## Zr3TaC2N2 in R-3m
PET-OMat-S (machine-learned potential) results
Voigt–Reuss–Hill shear modulus: 154.7 GPa
isotropic Young's modulus in the Voigt–Reuss–Hill (VRH) scheme: 384.2 GPa
elastic tensor component C11: 445.3 GPa
elastic tensor component C12: 134.6 GPa
elastic tensor component C13: 162.1 GPa
elastic tensor component C33: 421.9 GPa

## Ba2MgB2O6 in R-3m
PBEsol results
Voigt–Reuss–Hill shear modulus: 21.89 GPa
isotropic Young's modulus in the Voigt–Reuss–Hill (VRH) scheme: 61.20 GPa
elastic tensor component C11: 231.0 GPa
elastic tensor component C12: 113.7 GPa
elastic tensor component C13: 48.34 GPa

## W2IrRh in Cmmm
PET-MAD-S 1.6 (machine-learned potential) results
Voigt–Reuss–Hill shear modulus: 135.2 GPa
isotropic Young's modulus in the Voigt–Reuss–Hill (VRH) scheme: 348.0 GPa
Poisson's ratio (Voigt–Reuss–Hill average): 0.287
polycrystalline longitudinal elastic wave velocity vl: 4.934 km/s
polycrystalline transverse sound velocity: 2.699 km/s
elastic Debye temperature θD: 364.8 K

## Ba2AgAuAs2 in P-6m2
PET-OMat-S (machine-learned potential) results
Voigt–Reuss–Hill shear modulus: 28.17 GPa
isotropic Young's modulus in the Voigt–Reuss–Hill (VRH) scheme: 70.83 GPa
elastic tensor component C11: 105.3 GPa
elastic tensor component C12: 36.69 GPa
elastic tensor component C13: 25.96 GPa
elastic tensor component C33: 65.14 GPa

## Mg2AgInSe4 in I-42m
PET-OMat-S (machine-learned potential) results
Voigt–Reuss–Hill shear modulus: 14.39 GPa
isotropic Young's modulus in the Voigt–Reuss–Hill (VRH) scheme: 38.93 GPa
elastic tensor component C11: 56.90 GPa
elastic tensor component C12: 39.52 GPa
elastic tensor component C13: 37.90 GPa
elastic tensor component C33: 51.95 GPa

## Ti2Pd3Ag in P4mm
MACE-MPA-0 (machine-learned potential) results
Voigt–Reuss–Hill shear modulus: 46.19 GPa
isotropic Young's modulus in the Voigt–Reuss–Hill (VRH) scheme: 125.2 GPa
elastic tensor component C11: 170.8 GPa
elastic tensor component C12: 151.2 GPa
elastic tensor component C13: 105.8 GPa
elastic tensor component C33: 229.9 GPa

## ordered Mg0.125Cd0.875S in P3m1
PET-OMat-S (machine-learned potential) results
Voigt–Reuss–Hill shear modulus: 17.63 GPa
isotropic Young's modulus in the Voigt–Reuss–Hill (VRH) scheme: 47.63 GPa
elastic tensor component C11: 77.99 GPa
elastic tensor component C12: 44.24 GPa
elastic tensor component C13: 37.31 GPa
elastic tensor component C33: 85.43 GPa

## Y3Sc2GaN6 in P3m1
PET-OMat-S (machine-learned potential) results
Voigt–Reuss–Hill shear modulus: 73.92 GPa
isotropic Young's modulus in the Voigt–Reuss–Hill (VRH) scheme: 193.5 GPa
elastic tensor component C11: 304.9 GPa
elastic tensor component C12: 125.5 GPa
elastic tensor component C13: 77.64 GPa
elastic tensor component C33: 345.5 GPa

## CaLaIr in P3m1
PET-MAD-S 1.6 (machine-learned potential) results
Voigt–Reuss–Hill shear modulus: 10.12 GPa
isotropic Young's modulus in the Voigt–Reuss–Hill (VRH) scheme: 26.84 GPa
elastic tensor component C11: 56.14 GPa
elastic tensor component C12: 28.92 GPa
elastic tensor component C13: 14.16 GPa
elastic tensor component C33: 27.61 GPa

## Na2SnBr4 in Cmmm
PBEsol results
Voigt–Reuss–Hill shear modulus: 7.57 GPa
isotropic Young's modulus in the Voigt–Reuss–Hill (VRH) scheme: 19.02 GPa
Poisson's ratio (Voigt–Reuss–Hill average): 0.257
polycrystalline longitudinal elastic wave velocity vl: 2.481 km/s
polycrystalline transverse sound velocity: 1.419 km/s

## TaVN2 in Pmm2
MACE-MPA-0 (machine-learned potential) results
Voigt–Reuss–Hill shear modulus: 129.0 GPa
isotropic Young's modulus in the Voigt–Reuss–Hill (VRH) scheme: 340.4 GPa
Poisson's ratio (Voigt–Reuss–Hill average): 0.320
polycrystalline longitudinal elastic wave velocity vl: 6.683 km/s
polycrystalline transverse sound velocity: 3.442 km/s
elastic Debye temperature θD: 534.2 K

## NiSbSe in Pmn21
PET-OMat-S (machine-learned potential) results
Voigt–Reuss–Hill shear modulus: 36.57 GPa
isotropic Young's modulus in the Voigt–Reuss–Hill (VRH) scheme: 96.36 GPa
Poisson's ratio (Voigt–Reuss–Hill average): 0.317
polycrystalline longitudinal elastic wave velocity vl: 4.347 km/s
polycrystalline transverse sound velocity: 2.248 km/s
elastic Debye temperature θD: 276.8 K